{"formula": "Sr2RuS4", "sg": "I4/mmm", "case": "at 2 GPa", "xc": "SCAN+rVV10", "mean atomic volume [A^3/atom]": 22.0}